Computed values

r2SCAN gives hexagonal Zr3Ru3SiAs2 in #189 a spin polarization of the current (negative for minority spin) of 0.0 %. r2SCAN gives rhombohedral ScReC2 in #160 a spin polarization of the current (negative for minority spin) of 0.0 %, a minimum plasma frequency over all directions of 0.21 eV, a largest plasma energy ħω_p along any direction of 1.93 eV, a ρλ product of 100.9 10⁻¹⁶ Ω m², a ρ0λ along the optimal transport axis of 67.6 10⁻¹⁶ Ω m² and a Fermi speed of 4.40 10⁵ m/s. r2SCAN predicts that tetragonal CsTi4Cu2Bi2 in #123 has a spin polarization of the current (negative for minority spin) of 0.0 %, a minimum plasma frequency over all directions of 0.31 eV, a largest plasma energy ħω_p along any direction of 2.98 eV, a ρλ product of 31.2 10⁻¹⁶ Ω m², a ρ0λ along the optimal transport axis of 21.1 10⁻¹⁶ Ω m² and a resistivity × electron MFP, worst axis of 807.0 10⁻¹⁶ Ω m². r2SCAN+rVV10 predicts that Nb5Te4 in I4/m has a spin polarization of the current (negative for minority spin) of 0.0 %, an RMS Fermi velocity vF,rms of 3.51 10⁵ m/s, a minimum plasma frequency over all directions of 2.52 eV, a ρλ product of 24.1 10⁻¹⁶ Ω m², a ρ0λ along the optimal transport axis of 16.2 10⁻¹⁶ Ω m² and a resistivity × electron MFP, worst axis of 31.9 10⁻¹⁶ Ω m². r2SCAN+rVV10 predicts that monoclinic TaS3 (tantalum trisulfide) in #11 has a spin polarization of the current (negative for minority spin) of 0.0 %, an RMS Fermi velocity vF,rms of 9.32 10⁵ m/s, a minimum plasma frequency over all directions of 1.31 eV, a ρλ product of 19.4 10⁻¹⁶ Ω m², a ρ0λ along the optimal transport axis of 9.2 10⁻¹⁶ Ω m² and a resistivity × electron MFP, worst axis of 127.1 10⁻¹⁶ Ω m². r2SCAN predicts that trigonal ZrCl (zirconium monochloride) in #164 has a spin polarization of the current (negative for minority spin) of 0.0 %, a minimum plasma frequency over all directions of 0.26 eV, a largest plasma energy ħω_p along any direction of 2.87 eV, a ρλ product of 23.9 10⁻¹⁶ Ω m², a ρ0λ along the optimal transport axis of 16.0 10⁻¹⁶ Ω m² and an RMS Fermi velocity vF,rms of 2.44 10⁵ m/s. r2SCAN gives rhombohedral Y3NiPt in #146 a spin polarization of the current (negative for minority spin) of 0.0 %, a minimum plasma frequency over all directions of 1.53 eV, a largest plasma energy ħω_p along any direction of 1.84 eV, a ρλ product of 28.4 10⁻¹⁶ Ω m², a ρ0λ along the optimal transport axis of 22.8 10⁻¹⁶ Ω m² and a resistivity × electron MFP, worst axis of 32.3 10⁻¹⁶ Ω m². r2SCAN+rVV10 predicts that LaAgBi2 in P4/nmm has a spin polarization of the current (negative for minority spin) of 0.0 %.